- C8H10N4O2 (P21/c): r2SCAN+rVV10 (remark: without LO-TO splitting) highest-frequency Γ mode without LO–TO splitting 3580 1/cm
- CaBiCuS$_3$ (P2$_1$/m): r2SCAN (remark: without LO-TO splitting) highest-frequency Γ mode without LO–TO splitting 284 1/cm
- CaMnSb$_2$ (P4/nmm): r2SCAN+rVV10 (remark: has imaginary modes; without LO-TO splitting) highest-frequency Γ mode without LO–TO splitting 219 1/cm
- MgInSb (Pnma): r2SCAN+rVV10 (remark: without LO-TO splitting) highest-frequency Γ mode without LO–TO splitting 247 1/cm
- V$_2$Mo$_2$O$_{11}$ (R$\bar{3}$m): r2SCAN+rVV10 (remark: has imaginary modes; without LO-TO splitting) highest-frequency Γ mode without LO–TO splitting 1028 1/cm
- ordered Hf$_{0.5}$Zr$_{0.5}$O$_2$ (P$\bar{1}$): r2SCAN (remark: without LO-TO splitting) highest-frequency Γ mode without LO–TO splitting 759 1/cm
- ErSF (P4/nmm): r2SCAN (remark: without LO-TO splitting) highest-frequency Γ mode without LO–TO splitting 379 1/cm
- CoFeP$_4$O$_{12}$ (C2/c): r2SCAN+U (remark: without LO-TO splitting) highest-frequency Γ mode without LO–TO splitting 1326 1/cm
- BaRu$_2$O$_6$ (Pbam): r2SCAN (remark: without LO-TO splitting) highest-frequency Γ mode without LO–TO splitting 696 1/cm
- K$_2$Zn(NH$_2$)$_4$ (P$\bar{1}$): r2SCAN (remark: without LO-TO splitting) highest-frequency Γ mode without LO–TO splitting 3476 1/cm
- Y$_2$MgF$_8$ (C2/m): r2SCAN (remark: without LO-TO splitting) highest-frequency Γ mode without LO–TO splitting 606 1/cm
- rhombohedral K$_2$Sn$_2$O$_3$: r2SCAN (remark: has imaginary modes; without LO-TO splitting) highest-frequency Γ mode without LO–TO splitting 720 1/cm